Computed values

wurtzite gallium nitride (space group P6_3mc), P_N-F_i complex, charge 0, spin 1/2, about Cs symmetry, nucleus: Ga with 3 N at 1.94 Å and 1 P at 2.25 Å, 2.25 Å from the atom with the most spin, mean of 2 alike by DD-PBE0 on HSE06 geometries (remark: this charge is never the stable one; the isotropic part lacks core polarization) => isotropic ⁶⁹Ga hyperfine coupling a -11.4 MHz, axial ⁶⁹Ga hyperfine coupling b (A∥ = a + 2b) 2.69 MHz